Compound & Symmetry & Case & Functional & Remark & Result \\
\hline
Mg$_6$O$_8$VZn & P4/mmm, tetragonal & neutral magnesium-site vacancy (v$_\text{Mg}$) (site 3 of 3), pure-element reservoirs, 32-atom supercell & HSE06 & - & ΔE$_f$ 3.00 eV \\
CdSSeTeZn$_2$ & I2$_1$2$_1$2$_1$, orthorhombic & - & HSE06 & - & formation energy per atom -0.57 eV/atom \\
ordered Mg$_2$Hf$_{0.5}$Zr$_{0.5}$Pb & P4/mmm, tetragonal & - & PBEsol & - & DOS near E$_F$ (about ±0.4 eV) 0.506 states/eV per atom; energy of mixing ΔE$_{mix}$ (reference states: Mg$_2$HfPb and Mg$_2$ZrPb, both in space group P4/mmm) -0.076 meV/atom \\
CaIn$_2$LaRh$_4$ & P$\bar{6}$m2, hexagonal & (11$\bar{2}$0) surface, 6.8 Å thin film & optB88-vdW & - & calculated band gap E$_g$ 0.00 eV \\
Cu2ZnO3 & Pmmn & - & r2SCAN+rVV10 & - & DOS near E$_F$ (about ±0.4 eV) 0.325 states/eV per atom \\
plutonium ditelluride (PuTe$_2$) & P4/nmm, tetragonal & neutral tellurium-site vacancy (V$_\text{Te}$) (8-fold site), 24-atom supercell & PBEsol & - & mean radial displacement of the defect's first coordination shell (positive outward) -0.130 angstrom; maximum displacement of a host atom from its unrelaxed position 0.335 angstrom \\
Sr4Mg3Al & P4/mmm & (110) surface, 11.4 Å film & HSE06 & - & calculated band gap E$_g$ 0.00 eV \\
Ni$_5$Zn$_7$Zr & C2, monoclinic & neutral zinc-on-nickel antisite defect (Zn$_\text{Ni}$) (11-fold site), pure-element reservoirs, 26-atom supercell & PBEsol & - & ΔE$_f$ 0.30 eV \\
PtU & Cmcm, orthorhombic & (001) surface, 7.9 Å thin film & PBEsol+SOC & - & specific surface energy 1.71 J/m^2 \\
Al$_2$InY$_5$ & Fmmm, orthorhombic & neutral yttrium-site vacancy (V$_\text{Y}$) (9-fold site), 32-atom supercell & HSE06 & - & DOS near E$_F$ (about ±0.4 eV) 0.646 states/eV per atom \\
L12 Pd$_3$V & - & tin on the palladium site (Sn$_\text{Pd}$), substituted fraction x = 1/24 & HSE06 & not the ground state & DOS near E$_F$ (about ±0.4 eV) 0.250 states/eV per atom; spin polarisation near the Fermi level 25.28 %; largest on-site spin moment 2.048 Bohr magnetons \\
La$_2$Ru$_2$Zn & C2/m, monoclinic & neutral lanthanum-on-ruthenium antisite defect (La$_\text{Ru}$), 30-atom supercell & r2SCAN+SOC & - & DOS near E$_F$ (about ±0.4 eV) 0.685 states/eV per atom \\
AgAlS$_4$Zn$_2$ & I$\bar{4}$2m, tetragonal & mercury on the aluminum site (Hg$_\text{Al}$), substituted fraction x = 1/4 & r2SCAN+rVV10 & doubtful & total spin magnetic moment of the cell 0.333 Bohr magnetons; largest on-site spin moment 0.047 Bohr magnetons \\
Al$_5$PRu$_6$ & Immm, orthorhombic & (001) surface, 6.3 Å thin film & r2SCAN+D3(BJ)-ATM & - & vacuum work function 4.74 eV \\
Ta6NiGe2 & P-62m & - & PBEsol & doubtful: the average over energy may be far from the value at the Fermi level itself, and can even change the other way & DOS near E$_F$ (about ±0.4 eV) 0.601 states/eV per atom \\
NbPd$_{12}$Sb$_2$Zr & I4/mmm, tetragonal & - & rev-vdW-DF2 & - & DOS near E$_F$ (about ±0.4 eV) 0.509 states/eV per atom \\